First-principles data

Crystal  Space group  System  Method  Remark  ΔHf [eV per atom]
CrTiN₂  P4/nmm  2 + 2 superlattice  PBE  not the ground state; doubtful: it includes the strain energy of another functional's geometry  -1.06
Zn₂Hg₂TeSSe₂  P3m1  3 + 3 superlattice  PBEsol  -  -0.35
PbSnP₂  P2/c  2 + 2 superlattice  MACE-MPA-0 (machine-learned potential)  -  0.04
CuRuRhNiAl4  Pmm2  1 + 1 superlattice  PET-OMat-S (machine-learned potential)  -  -0.67